## Co₂ZrSi₆ (Immm, no. 71)
PBE results
electronic DOS in a window of about ±0.2 eV centered on the Fermi energy: 0.218 states/eV per atom